Calculated properties

VBrCl in Cm, pressure: 2 GPa; PBE+D3(BJ); longest Cl–X distance (X = first-shell neighbor): 2.458 Å; ΔV/V: -6.529 %
gallium(II) sulfide (GaS), two-dimensional crystal, biaxially strained in plane by +4.8%; PET-OMat-S (machine-learned potential); lowest zone-centre optic mode frequency (negative when imaginary): 66.10 cm⁻¹